Task: estimate the PBE0-D3(BJ)//ωB97X-D3(BJ) result for the reaction NbOF₂(g) + e⁻ → NbOF⁺(g) + F(g) + 2e⁻ (remark: not checked against measurements).
Answer: reaction threshold energy from thermochemistry at 0 K 14.26 eV

Q: What does HSE give for C on O's site next to interstitial H in monoclinic HfO2 [P21/c] (on the O site with 4 Hf neighbours at a mean 2.20 Å, net spin 1 μB at charge 0 and 0 μB at charge -1, in a metastable form at charge 0) (remark: one charge is never the lowest (negative U); the host also self-traps holes; such barriers missed their lab check, and real ones can be far lower)?
A: The classical thermal barrier for hole capture from the 1D configuration-coordinate model, starting charge state -1 is 0.71 eV and the Marcus barrier height for hole trapping at the defect with charge -1 is 0.56 eV.